a-Al2O3 with F coverage of 7.2 nm⁻², surface Al atom (bonded to F and 3 O; 1.6 Å below the adsorbate-free surface's top heavy atom) beside intact adsorbed AlCl3, adsorption density 0.90 nm⁻²
functional: PBEsol ΔSCF on r²SCAN+rVV10 geometries
remark: its lab check passed, but had no case like this; one small patch, and a learned potential made the glass; the surface is metastable, as it has a lower form; its calibration, in a metal, may not carry over; a bond of the surface opens
core-level Al 2p3/2 binding energy (from the vacuum level of the adsorbate-free surface, calibrated to one measured line): 80.75 eV